{"formula": "delafossite AgInO2", "sg": "R-3m", "case": "-2.4% uniaxial strain along [1-100]", "xc": "HSEsol", "wavenumber of the lowest-lying optical phonon at the Brillouin zone centre (negative if imaginary) [cm⁻¹]": 82.98}
{"formula": "Pt7Hf", "sg": "Fm-3m", "xc": "GFN1-xTB (tight binding)", "remark": "without LO-TO splitting", "top zone-centre optical mode [cm⁻¹]": 147}